Calculated properties

Calculations on a lithium–hydrogen defect pair (Li_Be–H_i) in bromellite (BeO) (charge 0, Cs symmetry, atom: the defect's H, with 1 O and 1 Li as neighbours) with r²SCAN yield a highest single-atom vibrational wavenumber with all other atoms frozen of 3654 cm-1, an Einstein wavenumber along the intermediate principal axis (all other atoms fixed) of 769 cm-1 and a ν̃_E (softest axis, all other atoms fixed) of 667 cm-1.

With optB88-vdW//rev-vdW-DF2, we obtain for the reaction MoCl5* → MoCl4* + Cl* on Si-terminated Mo3Si(110) precovered with 8.9 Si per nm² (1.35 nm² cell) (remark: this method puts whole depositions too far uphill; it may split as it lands) a reaction energy for separately adsorbed reactants and products of -0.33 eV.

With r²SCAN on r²SCAN+rVV10 geometries, we obtain for a C atom (in C5H8O2; bonded to 3 H and C; one of 2 alike) of reacted acetylacetone (enol) (turned into C6H11O2 (with CH3 from the slab, on Si)) on amorphous SiO2 terminated with 2.1 OSiMe3 and 2.1 OH per nm² (areal coverage of 0.69 per square nanometer) (remark: one small patch, and a learned potential made the glass; the surface is metastable, as it has a lower form; other products may be lower) a net Bader charge of the carbon atom in the ground state of 0.03 e, a Bader charge on C in the core-hole state, including the charge of the hole of -1.08 e, a core-hole-induced increase in the adsorbate's Bader electron count (overestimates CT) of 0.19 and a spread of the C 1s initial-state shifts across like atoms (highest minus lowest) of 0.25 eV.

Calculations on a C atom (bonded to O and 2 C, and to N of the surface) of intact adsorbed acetylacetone (enol) on clean GaN(10-10) (areal coverage of 1.01 per square nanometer) with HSE06 ΔSCF on r²SCAN+rVV10 geometries (remark: its lab check passed, but had no case like this; at best metastable, as a reacted form is lower) yield a binding energy E_b of the carbon 1s level with respect to the vacuum level of the surface without adsorbates (calibrated to one measured line) of 292.31 eV.

With rev-vdW-DF2, we obtain for an ordered monolayer of the phosphonic acid C11H25O4P (R-PO(OH)2 → RPO3H* + ½ H2, R = 11-hydroxyundecyl) on (111) face of bare iridium (areal density 4.49 nm⁻², 2-molecule supercell) a N_gauche in the tails of 0 per cell, a mean molecule–substrate bond count of 2 per molecule and a mean bond length between adsorbate O and surface Ir of 2.16 angstrom.

Calculations on Cs single atom on a free-standing 1H-TaS2 monolayer with a single O-for-S substitution in the top S layer with rev-vdW-DF2 (remark: the same calculation in r2SCAN+rVV10 missed its lab check) yield an adsorption energy at the most stable site, relative to the isolated atom (positive = bound) of 3.93 eV, a relative energy of the permeation transition state (reference: isolated atom) of 4.90 eV, a relative energy of the deepest site (zero: Cs atom in its bulk) of -3.21 eV, a transition-state energy for passing through the sheet, relative to bulk Cs of 5.62 eV, a most favorable site energy, adatom on the perfect sheet as reference of -0.31 eV and an energy relative to an adatom on the pristine sheet at the transition state for passing through of 8.51 eV.

With PBEsol ΔSCF on r²SCAN+rVV10 geometries, we obtain for a surface Hf atom (bonded to 5 O and F, and to Cl of the adsorbate; 3.4 Å below the adsorbate-free surface's top heavy atom) beside intact adsorbed AlCl3 on amorphous HfO2 with 6.7 F atoms/nm² (areal coverage of 0.84 per square nanometer) (remark: its lab check passed, but had no case like this; one small patch, and a learned potential made the glass; the surface is metastable, as it has a lower form; less sure for a transition metal in a compound) a XPS chemical shift of Hf 4f7/2 from the substrate component of 0.56 eV.

With PBEsol on r²SCAN geometries, we obtain for an extra Y atom in amorphous La2O3 (charge +3, mean over cells) (remark: not checked against measurements; a learned potential made the glass; a saddle is unconfirmed; the glass settles at the lowest site, which raises the barrier; a lower path may be missing) a migration barrier over 10 Å from the lowest-energy site of 5.34 eV.

With r²SCAN, we obtain for cleavage along the (100) plane of cubic AlN (space group F-43m, no. 216) (cleavage between adjacent N and Al planes spaced 1.09 Å apart) an energy per unit area to pull the two half-crystals rigidly apart by 0.15 Å of 0.271 J/m^2, an energy per unit area to pull the two half-crystals rigidly apart by 0.3 Å of 1.011 J/m^2, an energy per unit area to pull the two half-crystals rigidly apart by 0.45 Å of 2.094 J/m^2, an energy per unit area to pull the two half-crystals rigidly apart by 0.6 Å of 3.390 J/m^2, an energy per unit area to pull the two half-crystals rigidly apart by 0.66 Å of 3.940 J/m^2 and an energy per unit area to pull the two half-crystals rigidly apart by 0.8 Å of 5.204 J/m^2.

Calculations on C bound to the Ta vacancy in hexagonal TaN (space group P-62m, no. 189) (the lowest of the inequivalent Ta sites, C next to 1 N, host N displaced off the lattice sites, including the vacancy's formation, C taken from diamond, removed Ta referred to the pure element) with r²SCAN+rVV10 on rescaled r²SCAN geometries (remark: not checked against measurements; a site further from the vacancy may bind it more) yield a solution energy without ZPE correction of 6.06 eV.

With HSE06 on r²SCAN+rVV10 geometries, we obtain for a freestanding (110)-oriented tetragonal Hf0.5Zr0.5O2 (P42/nmc) thin film with a thickness of 8 cation layers (indexed with a = 3.6 Å, b = 3.6 Å, c = 5.2 Å, alternating Hf/Zr layers, coverage of 2 H2O per 26 Å² surface cell on each side) (remark: not checked against measurements; the bare film is only metastable; it may have no barrier to the lower form; sensitive to the arrangement of H; only metastable) an IE shift vs. bare film (from bulk E_v, avg. of both faces) of -1.97 eV.

Calculations on the reaction Mg(C5H5)2(g) → MgC5H5* + C5H5* (dissociative adsorption; MgC5H5 goes to the N atom and C5H5 to the In atom) at two top atoms that face each other across a trough (bare In and bare N) on clean InN(11-20) (1.40 nm² cell) with r²SCAN+rVV10 (remark: this method missed its lab check on barriers; a higher saddle may lie on the way; a lower path may exist; the saddle may be that of another motion) yield an E_a from the adsorbed state of 1.39 eV, an E_TS relative to separated reactants of -0.69 eV and a barrier for the back reaction out of an intermediate of 0.55 eV.

With HSE06 (relaxed in HSE06), we obtain for interstitial H in amorphous Ga2O3 (Fermi level at the conduction band minimum, against ½H2) (remark: a learned potential made the glass; the activation energy is too high, to judge by measurements) a standard deviation among samples of the sum E_f(most stable site) + long-range E_m, charge +1 of 0.13 eV.

Calculations on an F atom (bonded to 3 Ta of the surface; one of 5 alike) of reacted SF6 (split into FS (on Ta) and 5 × F (on Ta)) on clean (110) surface of tantalum (areal coverage of 0.81 per square nanometer) with RPBE ΔSCF on r²SCAN+rVV10 geometries (remark: not checked against measurements; other products may be lower) yield a BE(F 1s) + Φ(adsorbate-free surface) − BE(F 1s, F bonded to S in SF6 gas) of -4.49 eV.

With r²SCAN+rVV10, we obtain for the reaction In-O + NH3 → In-NH2 + H-O of one molecule with one In-O bond in amorphous phase of InGaZnO4 (at one 2.13 Å bond picked as typical, with the attacked In bonded to 5 O, and the leaving O to 1 Ga, 2 Zn and 1 In at angles of 110°, 114° and 116° to the bond, in the product) (remark: a learned potential made the glass; other bonds change too) a net Bader charge of the indium atom under attack of 1.86 e, an AIM charge on the departing oxygen atom of -1.29 e, a Bader charge of the nitrogen from the molecule of -1.45 e and a Bader charge on the transferred H atom of 0.60 e.

With r²SCAN+rVV10 with HSE06 band edges + a hydrogenic model with r²SCAN's band mass, we obtain for F on S's site in galena (PbS) (space group Fm-3m) (remark: spin-orbit coupling matters here, and is left out; this method missed its lab check) an ε(+/0) − E_v of 0.80 eV and an E_c − ε(+/0) of 0.00 eV.